Simulation summary

- Y2Tc3Rh (10-10) surface in P6_3/mmc: PBEsol work function 3.08 eV
- Nd3MoCr2B12 (110) surface in C2/m: r2SCAN work function 3.70 eV
- Re3H (013) surface in Immm: r2SCAN+rVV10 work function 4.87 eV
- FeNi in I41/amd, (112) surface: r2SCAN work function 4.96 eV
- VWC in P21212, (001) surface: r2SCAN work function 3.71 eV
- NiPd3O8 in C2/m, (100) surface, no spin: r2SCAN work function 7.64 eV
- CaYHf2N4 (0001) surface in R-3m: r2SCAN work function 3.28 eV
- Mo4ReSi3 in I4/mcm, (112) surface: r2SCAN work function 4.43 eV